| formula | space group | method | remark | ΔEf [eV per atom] |
|---|---|---|---|---|
| Ti6Sn2O | Fm-3m | DFT-PBEsol | - | -0.9 |
| Ti3NiPt3Bi4 | Cm | hybrid DFT (HSE06) | - | -0.6 |
| CsSnBiI₆ | P3̄1c, #163 | DFT-PBEsol | - | -0.9 |
| Ti₈Al₂C₃N₃ | P3m1, #156 | hybrid DFT (HSE06) | - | -1.3 |
| GaI₂ | C2, #5 | DFT (LDA) | - | -0.7 |
| V4Co3Ru | Im-3m | PET-OMat-S (machine-learned potential) | - | -0.1 |
| Ta4WC5 | C2/m | hybrid DFT (HSE06) | doubtful: it includes the strain energy of another functional's geometry | -0.5 |
| Ti2V10CrMo3 | Pmmm | hybrid DFT (HSE06) | - | 0.1 |
| SnZnTe₂ | P6₃mc, #186 | PET-OMAD-S+D3(BJ) (machine-learned potential) | - | -0.1 |
| Pd4Fe7PtCo4Ni4 | I4mm | PET-OMat-S (machine-learned potential) | - | -0.1 |
| CaCuPtGe₂ | I4̄m2, #119 | DFT (r2SCAN) | - | -0.6 |
| Ag₆InSb | I4/mmm, #139 | optB86b-vdW | doubtful: it includes the strain energy of another functional's geometry | 0.0 |